First-principles data

gaseous SbCl3(py), name: trichloro(pyridine)antimony
functional: G0W0@ωB97X-D3(BJ)//ωB97X-D3(BJ)
binding energy of occupied level 1 (counted from the highest, with levels of like energy grouped): 9.6 eV

beta-Ga₂O₃ (C2/m, No. 12), N in an interstitial position, neutral defect, S = 1/2, concentration 1 × 10²⁰ cm⁻³, directionally averaged
functional: HSE06 (partly with r2SCAN force constants) + T-matrix and Boltzmann transport
remark: the same calculation in r2SCAN missed its lab check; leaves out scattering by the defect's spin or reorientation
lattice thermal conductivity at 200 K: 23.0 W/(m K)
lattice thermal conductivity at 400 K: 10.8 W/(m K)
lattice thermal conductivity at 600 K: 7.17 W/(m K)